{"formula": "Sc2HfIr3", "sg": "P4/mmm", "xc": "DFT-PBEsol", "N(E) within ~0.2 eV of EF [states/eV per atom]": 0.372, "arithmetic mean of the Voigt and Reuss shear moduli [GPa]": 75.54, "VRH Young's modulus [GPa]": 199.4, "elastic modulus C11 [GPa]": 285.5, "elastic modulus C12 [GPa]": 115.7, "elastic modulus C13 [GPa]": 149.8}
{"formula": "Cu2GeTe3", "sg": "Cc", "case": "Bi_Ge, 1/6 substitution", "xc": "DFT-HSE06", "ΔE_sub [eV]": 0.7}
{"formula": "Cu2SnP2(11-20) slab", "sg": "P-3m1", "case": "7.6-Å-thick slab", "xc": "DFT-HSE06", "remark": "doubtful: it includes the strain energy of another functional's geometry", "surface energy [J/m2]": 0.7}
{"formula": "GeSe(100) slab", "sg": "Imm2", "case": "11.3-Å-thick slab", "xc": "MS-PBEl", "remark": "doubtful: it includes the strain energy of another functional's geometry", "surface energy [J/m2]": 0.3}
{"formula": "RuCuAl3", "sg": "I4mm", "xc": "DFT-r2SCAN", "N(E) within ~0.4 eV of EF [states/eV per atom]": 0.273}
{"formula": "RbSnInCl6", "sg": "P312", "case": "(11-20) surface, 10.6 Å film", "xc": "MS1", "ionization potential (IP) [eV]": 6.9}
{"formula": "Cu2Ge3O8(100) slab", "sg": "C2/m", "case": "9.6-Å-thick slab", "xc": "DFT-r2SCAN", "remark": "not the ground state", "ionization potential (IP) [eV]": 6.3}
{"formula": "Ca2Cu3Ge", "sg": "P6_3/mmc", "case": "v_Ge^{0}, 36-atom cell, μi = μi(pure element)", "xc": "DFT-PBEsol", "defect formation energy [eV]": 2.6}
{"formula": "Rb2LiIrH6", "sg": "P-3m1", "xc": "DFT-HSE06", "mean atomic volume [A^3/atom]": 15}
{"formula": "Cu8Li3Zn3", "sg": "C2/m", "xc": "r2SCAN+D3(BJ)", "remark": "doubtful: it includes the strain energy of another functional's geometry", "formation energy from the elements [eV/atom]": -0.1}
{"formula": "Sc2FePt", "sg": "Fm-3m", "case": "neutral Pt-on-Fe antisite, 32-atom cell", "xc": "DFT-r2SCAN", "avg. 1NN radial relaxation around the defect (+ outward, − inward) [Å]": 0.041, "maximum atomic displacement in the host lattice [Å]": 0.041}
{"formula": "Zr2Ti2CrN5", "sg": "R3m", "case": "v_Zr^{0} (site 2 of 2), simulation box of 40 atoms", "xc": "DFT-r2SCAN", "N(E) within ~0.4 eV of EF [states/eV per atom]": 0.298, "spin polarization near the Fermi level [%]": -5.15, "max. atomic spin moment ms [μB]": 2.483}
{"formula": "Ga2S3", "case": "Zn_Ga (6-fold site) in a sheet, 1/16 substitution", "xc": "DFT-r2SCAN", "remark": "doubtful", "WF [eV]": 6.9}
{"formula": "BaNiSe2O8", "sg": "R-3", "case": "Br substituting for O (3-fold site), 1 in 32", "xc": "DD-RSH-CAM", "remark": "doubtful", "calculated widest gap in the density of states around EF [eV]": 3.234}
{"formula": "HfWNbC3", "sg": "P3m1", "case": "N substituting for C (next to 3 Hf and 3 W), 16.7% N", "xc": "SCAN", "N(E) within ~0.4 eV of EF [states/eV per atom]": 0.313}
{"formula": "InAlSe2(010) slab", "sg": "C2/c", "case": "12.1-Å-thick slab", "xc": "DFT-r2SCAN", "conduction band minimum below the vacuum level [eV]": 5.2}
{"formula": "Mo3Se4", "sg": "R-3", "case": "B_Se (3-fold site), 1/16 substitution", "xc": "DFT-r2SCAN", "lattice parameter a [Å]": 9.754, "lattice constant c [Å]": 11.34, "mean distance between the dopant and its 3 nearest neighbours [Å]": 2.060, "change in average atomic volume [%]": -0.480}
{"formula": "Sr2Ca2La4In7Sn", "sg": "Cm", "case": "mid pair", "xc": "optB88-vdW", "remark": "doubtful: it includes the strain energy of another functional's geometry", "pair association energy (negative favors association) [eV]": 0.080}
{"formula": "WSi2C3", "sg": "Imm2", "xc": "PET-OMat-S (machine-learned potential)", "mean atomic volume [A^3/atom]": 11}
{"formula": "Ti2Al2Hf2C5", "sg": "R-3m", "case": "O_C (5-fold site), 1/15 substitution", "xc": "DFT-HSE06", "N(E) within ~0.4 eV of EF [states/eV per atom]": 0.262}
{"formula": "YZrN2", "sg": "R-3m", "case": "Ti_Zr, 1/7 substitution", "xc": "DFT-PBEsol", "N(E) within ~0.4 eV of EF [states/eV per atom]": 0.240}
{"formula": "BaScV2O8", "sg": "P-3m1", "case": "neutral O vacancy (1-fold site), 36-atom cell, from the pure elements", "xc": "DFT-HSE06", "remark": "doubtful: it includes the strain energy of another functional's geometry", "defect formation energy [eV]": -2.7}
{"formula": "Al2SiO5", "sg": "Pnnm", "xc": "TPSS", "remark": "doubtful: it includes the strain energy of another functional's geometry", "formation energy from the elements [eV/atom]": -3.0, "experiment": "formation enthalpy -2589.7 kJ/mol (andalusite, 298 K)"}
{"formula": "Ti4N", "sg": "Cmmm", "case": "N_i^{0}, simulation box of 30 atoms", "xc": "AM05", "N(E) within ~0.4 eV of EF [states/eV per atom]": 0.868}
{"formula": "Y2Ir3Rh", "sg": "R-3m", "xc": "MACE-MPA-0 (machine-learned potential)", "arithmetic mean of the Voigt and Reuss shear moduli [GPa]": 67.12, "VRH Young's modulus [GPa]": 179.5, "elastic modulus C11 [GPa]": 282.5, "elastic modulus C12 [GPa]": 144.4, "elastic modulus C13 [GPa]": 130.5, "elastic modulus C33 [GPa]": 274.7}
{"formula": "Sc3Cu2Al7", "sg": "C2/m", "case": "Sn_Al (6-fold site), 1/21 substitution", "xc": "optB86b-vdW", "N(E) within ~0.4 eV of EF [states/eV per atom]": 0.403}
{"formula": "NiCu2Sn4(001) slab", "sg": "C2/m", "case": "15.4-Å-thick slab", "xc": "BEEF-vdW", "remark": "doubtful: it includes the strain energy of another functional's geometry", "surface energy [J/m2]": 0.6}
{"formula": "Hf4ZrS10", "sg": "C2/m", "xc": "DFT (LDA)", "remark": "doubtful: it includes the strain energy of another functional's geometry", "formation energy from the elements [eV/atom]": -1.8}
{"formula": "Li3PS3O", "sg": "Cm", "xc": "DFT-HSE06", "mh* (harmonic average over directions) [m0]": 1.203}
{"formula": "MgLaSi2", "sg": "I4_1/amd", "case": "Hf_La, 1/8 substitution", "xc": "DFT-HSE06", "N(E) within ~0.4 eV of EF [states/eV per atom]": 0.217}
{"formula": "MoZn3", "sg": "Pm-3m", "case": "v_Zn^{0}, 32-atom supercell, Zn-rich conditions", "xc": "r2SCAN+SOC", "remark": "doubtful", "defect formation energy [eV]": 1.8}
{"formula": "KNa2P(110) slab", "sg": "Fm-3m", "case": "5.1-Å-thick slab", "xc": "DFT (LDA)", "calculated energy band gap [eV]": 0.4}